formula, system, theory, remark, ⁷¹Ga QCC (C_Q) [MHz]
reduced-density amorphous InGaZnO4 (ρ = 5.53 g cm⁻³), "Ga atom (bonded to 4 O; 3.36 Å from the defect) at interstitial H (charge -1; as a hydroxyl; nearest metals Zn at 2.3 Å, Zn at 2.4 Å, Ga at 3.0 Å, In at 3.0 Å and Zn at 3.0 Å)", HSE06 on r²SCAN geometries, "such values missed their lab check; a learned potential made the glass; metals trap two of the electrons, and in HSE06 such forms are almost never as stable as charge +1; includes a lasting rearrangement of the glass", 14.6